Calculated properties

ordered Si0.5Ge0.5C [P-4m2] by r²SCAN+D3(BJ) → SiC–GeC mixing energy (F-43m endmembers as reference) 6.585 meV per atom